Simulation summary

With rSCAN, we obtain for the (0001) α-Ga₂O₃ surface [R3̄c, No. 167] (9.0 Å film) (remark: doubtful: it includes the strain energy of another functional's geometry) a surface energy of 1.27 J m⁻².